Computed values

Compound  Space group  System  Theory  Remark  Substitution energy [eV]
TaZr3Ca4N8  No. 166  O_N (next to 3 Ca and 3 Zr), 1 out of 16  PBEsol  -  -2.7
MoWTa2N4  No. 10  Bi_Ta (site 2 of 2), 1 out of 8  PET-OMat-S (machine-learned potential)  -  6.6
RuPdGeSi  Pmn21  Zn substituting for Si, 1 in 8  r²SCAN  -  1.4
Cd4Mg2Se5Te  No. 156  Al_Mg (next to 3 Se and 1 Te), 1 out of 8  PBEsol  -  1.8
NbTiAlO6  No. 9  Cd_Al, 1 out of 4  BEEF-vdW  doubtful: it includes the strain energy of another functional's geometry  5.8
MoCuO4-III  -  Mg_Cu, 1 out of 4  PBEsol  not the ground state  -4.9
Au2Nb  No. 191  Ga_Nb, 1 out of 9  HSE06  doubtful: it includes the strain energy of another functional's geometry  1.2
Pd4La3Ca3  No. 5  Pt_Pd (site 1 of 3), 1 out of 12  SOGGA  doubtful: it includes the strain energy of another functional's geometry  -0.6
CuIr4Ca2Ge3  No. 21  Si_Ge (4-fold site), 1 out of 9  PBEsol  -  -0.6
MgCd2SeTe2  P1  I substituting for Se (next to 2 Cd and 2 Mg), 1 in 6  HSE06  doubtful: it includes the strain energy of another functional's geometry  1.6
AsTe2  No. 12  Cl_Te (3-fold site), 1 out of 24  optB88-vdW  doubtful: it includes the strain energy of another functional's geometry  -1.1
Hf2ZrS4Se2  P3m1  As substituting for Se (next to 3 Hf), 1 in 8  r2SCAN+D3(BJ)  -  2.5
Zn2TiHf  No. 123  Nb_Ti, 1 out of 8  PET-OMat-S (machine-learned potential)  -  0.5
alpha′-InAg3  No. 221  Bi_In, 1 out of 8  PET-OMAD-S (machine-learned potential)  -  0.5
ceria (CeO2)  No. 225  Pr_Ce, 1 out of 16  PBEsol  -  0.7
infinite-layer CuSrO2  -  Cr_Cu, 1 out of 8  HSE06  doubtful: it includes the strain energy of another functional's geometry  -5.6
Fe2Si  No. 189  Co_Fe (13-fold site), 1 out of 18  r2SCAN+rVV10  doubtful: it includes the strain energy of another functional's geometry  0.2
Al3Ta4  No. 191  vanadium-for-tantalum substitution (8-fold site), 1 out of 16  HSE06  -  0.0
ZrS  No. 129  Mg_Zr, 1 out of 16  vdW-DF3-opt2  doubtful: it includes the strain energy of another functional's geometry  0.8
SnGe2Si5  P3m1  Co substituting for Si (site 4 of 10), 1 in 30  HSE06  -  2.3
IrSc6Te2  No. 157  P_Te, 1 out of 12  LDA  doubtful: it includes the strain energy of another functional's geometry  -0.4
Hg2CdSeTe2  No. 119  Al_Cd, 1 out of 5  HSE06  doubtful  0.5
CaRh2GaSi  P4/nmm  Tl substituting for Ga, 1 in 6  HSE06  doubtful: it includes the strain energy of another functional's geometry  1.4
MgCN2  No. 194  Au_Mg, 1 out of 18  r²SCAN  -  6.4